crystal & space group & theory & result \\
\hline
monoclinic MnMgF$_4$ & P2$_1$/c & r²SCAN+U & average on-site IFC (Mg) 187 N/m; average on-site IFC (Mn) 172 N/m; average on-site IFC (F) 110 N/m \\
SbBO3 & Cc & r²SCAN+rVV10 & average on-site IFC (Sb) 314 N/m; average on-site IFC (B) 593 N/m; average on-site IFC (O) 317 N/m \\
BaCa2Sb2 & P-3m1 & r²SCAN+rVV10 & average on-site IFC (Ba) 48 N/m; average on-site IFC (Ca) 68 N/m; average on-site IFC (Sb) 74 N/m \\
tetragonal BiCa$_4$SbO & I4mm & r²SCAN+rVV10 & average on-site IFC (Ca) 82 N/m; average on-site IFC (Bi) 80 N/m; average on-site IFC (Sb) 86 N/m; average on-site IFC (O) 99 N/m \\
trigonal Ca$_2$SF$_2$ & P$\bar{3}$m1 & DFT (r2SCAN) & average on-site IFC (Ca) 113 N/m; average on-site IFC (S) 111 N/m; average on-site IFC (F) 75 N/m \\
monoclinic WSb$_2$O$_6$ & P2$_1$ & DFT (r2SCAN) & average on-site IFC (W) 696 N/m; average on-site IFC (Sb) 273 N/m; average on-site IFC (O) 227 N/m \\
monoclinic CoS & C2/m & r²SCAN+rVV10 & average on-site IFC (Co) 176 N/m; average on-site IFC (S) 155 N/m \\
monoclinic SrCu(OH)$_4$·H$_2$O & P2/c & DFT (r2SCAN) & average on-site IFC (Sr) 121 N/m; average on-site IFC (Cu) 260 N/m; average on-site IFC (O) 403 N/m; average on-site IFC (H) 272 N/m \\
Sr2LaCu2GaO7 & Ima2 & DFT (r2SCAN) & average on-site IFC (Sr) 112 N/m; average on-site IFC (La) 189 N/m; average on-site IFC (Cu) 206 N/m; average on-site IFC (Ga) 356 N/m; average on-site IFC (O) 155 N/m \\
Sc6TeO12 & R-3 & DFT (r2SCAN) & average on-site IFC (Sc) 246 N/m; average on-site IFC (Te) 751 N/m; average on-site IFC (O) 219 N/m \\
tetragonal ordered CdTe$_{0.5}$S$_{0.5}$ & I$\bar{4}$2d & r²SCAN+rVV10 & average on-site IFC (Cd) 85 N/m; average on-site IFC (Te) 111 N/m; average on-site IFC (S) 120 N/m \\
rhombohedral CoTi$_4$P$_6$O$_{24}$ & R$\bar{3}$ & r²SCAN+U & average on-site IFC (Co) 120 N/m; average on-site IFC (Ti) 406 N/m; average on-site IFC (P) 984 N/m; average on-site IFC (O) 355 N/m \\